Simulation summary

According to SevenNet-0 (machine-learned potential), TaFeSb [#186] has a bulk modulus K of 151 GPa.